{"compound": "intermetallic MoRh2", "space_group": "Cmcm, No. 63", "method": "GGA-PBEsol", "Debye characteristic temperature from elastic data [K]": 498.1}
{"compound": "AlNaSSe3Zn2", "space_group": "Cm, No. 8", "method": "HSE", "Debye characteristic temperature from elastic data [K]": 259.3}
{"compound": "InGeSn4Te6", "space_group": "C2/m", "method": "PET-OMat-S (machine-learned potential)", "Debye characteristic temperature from elastic data [K]": 187.9}
{"compound": "ordered LiBa0.5Ca0.5P", "space_group": "P-3m1, No. 164", "method": "optB88-vdW", "Debye characteristic temperature from elastic data [K]": 393.7}
{"compound": "Se2Sr3Te", "space_group": "P-3m1, No. 164", "method": "N12", "Debye characteristic temperature from elastic data [K]": 240.5}
{"compound": "potassium strontium indium bromide (KSr2InBr6)", "space_group": "R3, No. 146", "method": "GGA-PBEsol", "Debye characteristic temperature from elastic data [K]": 121.7}
{"compound": "Al2As3B3Sb2", "space_group": "Imm2, No. 44", "method": "MACE-MPA-0 (machine-learned potential)", "remark": "doubtful: it relaxed to a cell whose proportions differ from the given one's by over 8%", "Debye characteristic temperature from elastic data [K]": 323.6}
{"compound": "Mo3Al5", "space_group": "Cmmm", "method": "GGA-PBEsol", "Debye characteristic temperature from elastic data [K]": 480.5}
{"compound": "MgRb2S4Si", "space_group": "I-42m, No. 121", "method": "GGA-PBEsol", "Debye characteristic temperature from elastic data [K]": 248.1}
{"compound": "AsGa6NP4", "space_group": "R3, No. 146", "method": "MACE-MPA-0+D3(BJ) (machine-learned potential)", "Debye characteristic temperature from elastic data [K]": 364.1}
{"compound": "Cd4HgS5", "space_group": "I-4m2", "method": "GGA-PBEsol", "Debye characteristic temperature from elastic data [K]": 205.4}
{"compound": "cotunnite (Cl2Pb)", "space_group": "Pnma, No. 62", "expt.": "Debye temperature 148.7 K (orthorhombic, single crystal, 298 K, from elastic constants, isotropic Hill average from single-crystal elastic constants, Brillouin scattering)", "method": "r²SCAN", "Debye characteristic temperature from elastic data [K]": 154.8}
{"compound": "intermetallic LaNi2In", "space_group": "R-3m, No. 166", "method": "GGA-PBEsol", "Debye characteristic temperature from elastic data [K]": 246.9}
{"compound": "CdBe4S2Se3", "space_group": "Imm2", "method": "GGA-PBEsol", "Debye characteristic temperature from elastic data [K]": 400.6}
{"compound": "magnesium selenide (MgSe)", "space_group": "Cmc2_1, No. 36", "method": "r²SCAN", "Debye characteristic temperature from elastic data [K]": 260.8}
{"compound": "ZrRh2Ag", "space_group": "P4/mmm", "method": "HSE", "Debye characteristic temperature from elastic data [K]": 378.7}